rMS-RPBEl gives trigonal MgCd$_2$F$_6$ in P-31m a hole conductivity effective mass (directional harmonic mean) of 2.046 m_0. r2SCAN+D4 predicts that H3K2Rb in Immm has a formation enthalpy of -0.25 eV per atom. DFT-r2SCAN gives tetragonal LiCaAs in P4/nmm (remark: doubtful) a hole conductivity effective mass (directional harmonic mean) of 1.311 m_0. rVV10 gives trigonal Hf$_2$TiSe$_3$Te$_3$ in P3m1 (under 0.5 GPa) a V/N of 27.1 Å³/atom. DFT-r2SCAN predicts that Mo3Ag2Cu3 in Amm2 (on the lattice of Mo3Rh2Cu3) has a D(E) averaged from about 0.2 eV below to about 0.2 eV above E$_F$ of 0.530 states/eV per atom. r2SCAN+D3(BJ) gives tetragonal GaAl$_2$P$_2$As in I-4m2 (+4.5% (001) biaxial strain, out-of-plane dimension fixed) an elastic strain energy of 47.91 meV atom⁻¹ and an average in-plane stress (tensile positive) of 7.380 GPa. WC gives Na2YScSeS3 in Pm (remark: doubtful: it includes the strain energy of another functional's geometry) a mixing enthalpy with respect to P2/m Na$_2$YScSe$_4$ and P2/m Na$_2$YScS$_4$ of 1.885 meV atom⁻¹. DFT-PBEsol predicts that tetragonal CaPt$_3$Si in I4mm has an in-plane ρλ product of 28.00 10⁻¹⁶ Ω m², a ρλ along the c-axis of 28.99 10⁻¹⁶ Ω m², an isotropic Poisson ratio (VRH) of 0.336, an aggregate compressional wave velocity V$_P$ of 4.370 km/s, a polycrystalline shear wave velocity of 2.174 km/s and a θ$_D$ from elastic constants of 279.8 K. DFT-r2SCAN gives perovskite LaYO$_3$ (-1.2% biaxial strain parallel to (001)) an elastic strain energy of 3.292 meV atom⁻¹ and an average in-plane stress (tensile positive) of -2.918 GPa. DFT-r2SCAN predicts that Cu2CoCrO4 in C2/m (+1.2% biaxial strain in the (001) plane) (remark: doubtful: the run may have ended in a false, metastable or unconverged electronic or spin state) has a magnetic moment per atom of 0.25 μB/atom. DFT-r2SCAN gives rhombohedral Pb$_4$MgSe$_5$ in R-3m an electron effective mass m* of 0.24 m_0. DFT-PBEsol gives orthorhombic Cs$_3$Li$_2$Cl$_5$ in Imm2 (constrained to the Cs$_3$Li$_2$Br$_5$ lattice) a direction-averaged optical dielectric constant of 2.607 and a polarization-averaged long-wavelength refractive index of 1.615.